First-principles data

Within r2SCAN meta-GGA, a (111)-oriented surface of orthorhombic YMoN2 (#62) is found to have a WF of 3.4 eV.
A (010)-oriented surface of monoclinic Ag5Au5Zn2 (#12) was studied in r2SCAN meta-GGA, where its WF equals 4.5 eV.
Within r2SCAN meta-GGA, a (231)-oriented surface of tetragonal FePd4 (#87) is found to have a WF of 4.7 eV.
A (11-22)-oriented surface of hexagonal Hf5NiSn3 (#193) (treated as non-magnetic) was studied in r2SCAN meta-GGA, where its WF equals 4.0 eV.
A (012)-oriented surface of monoclinic Mo2NiP (#11) (treated as non-magnetic) was studied in r2SCAN meta-GGA, where its WF equals 4.7 eV.
A (210)-oriented surface of cubic LiScCuAl (#216) was studied in r2SCAN meta-GGA, where its WF equals 3.3 eV.
The (10-10) surface of Hf2ZnN (P63/mmc) was studied in r2SCAN meta-GGA, where its WF equals 3.5 eV.
Within r2SCAN meta-GGA, the (110) surface of Zr3Si (P42/n) is found to have a WF of 3.3 eV.
A (100)-oriented surface of tetragonal Ti2CuIn (#123) was studied in r2SCAN+rVV10, where its WF equals 4.0 eV.
Within r2SCAN meta-GGA, a (10-10)-oriented surface of trigonal Sr2PdIn6 (#164) is found to have a WF of 3.1 eV.
A (001)-oriented surface of tetragonal Zr6CN2 (#136) was studied in r2SCAN meta-GGA, where its WF equals 3.0 eV.
The (10-11) surface of Zr3Nb2Ga3 (P63/mcm) was studied in r2SCAN meta-GGA, where its WF equals 3.5 eV.
Within r2SCAN meta-GGA, the (010) surface of TiCu3 (Pmmn) is found to have a WF of 4.5 eV.
Within r2SCAN meta-GGA, a (010)-oriented surface of orthorhombic TaW (#65) is found to have a WF of 4.9 eV.
Within r2SCAN meta-GGA, a (201)-oriented surface of orthorhombic CoGe2 (#64) (treated as non-magnetic) is found to have a WF of 4.8 eV.
Within r2SCAN meta-GGA, a (20-21)-oriented surface of hexagonal ScCo3Si2 (#191) (treated as non-magnetic) is found to have a WF of 4.5 eV.
A (113)-oriented surface of monoclinic Ta6NbW3 (#11) was studied in r2SCAN meta-GGA, where its WF equals 4.8 eV.
A (110)-oriented surface of cubic Co2TiGe (#225) was studied in r2SCAN meta-GGA, where its WF equals 4.4 eV.
Within r2SCAN meta-GGA, the (111) surface of Ti2GaAl (P4/mmm) is found to have a WF of 4.3 eV.
A (11-20)-oriented surface of hexagonal YRh2 (#194) was studied in r2SCAN+rVV10, where its WF equals 4.0 eV.
Within r2SCAN+rVV10, the (111) surface of Zr3S (P42/n) is found to have a WF of 3.5 eV.
As measured, Hf (P63/mmc) has a work function of 3.53 eV (thermal work function, thermionic). Within r2SCAN+rVV10, a (11-21)-oriented surface of hcp Hf is found to have a WF of 3.5 eV.
A (110)-oriented surface of tetragonal Ta3W4 (#139) was studied in r2SCAN meta-GGA, where its WF equals 4.8 eV.
A (221)-oriented surface of orthorhombic Co5Ga3 (#65) was studied in r2SCAN meta-GGA, where its WF equals 4.7 eV.
Within r2SCAN meta-GGA, a (113)-oriented surface of monoclinic ordered Mg1.5Cd0.5Au3 (#11) is found to have a WF of 4.3 eV.
A (210)-oriented surface of tetragonal HfTaN (#129) was studied in r2SCAN meta-GGA, where its WF equals 3.5 eV.
Within r2SCAN meta-GGA, a (10-10)-oriented surface of hexagonal Pt3B (#182) is found to have a WF of 5.4 eV.
A (11-20)-oriented surface of rhombohedral Fe2Co2Ge (#166) was studied in r2SCAN meta-GGA, where its WF equals 4.7 eV.
Within r2SCAN meta-GGA, the (112) surface of La2Ni2Zn (Immm) (no spin) is found to have a WF of 2.8 eV.
A (010)-oriented surface of monoclinic Mn5Ga (#12) was studied in r2SCAN meta-GGA, where its WF equals 4.3 eV.
Within r2SCAN meta-GGA, a (01-12)-oriented surface of rhombohedral Zr3N2 (#167) is found to have a WF of 2.9 eV.
Within r2SCAN meta-GGA, the (211) surface of ScRh3B (Pm-3m) is found to have a WF of 4.3 eV.